Cu2O (Pn-3m), vacancy of O next to interstitial H, charge -1, C2v symmetry by r2SCAN meta-GGA → H–Cu separation averaged over 2 neighbours of the defect's hydrogen atom (72-site supercell, single-k-point sampling) 1.691 Å, total spin moment m_spin 0 Bohr magnetons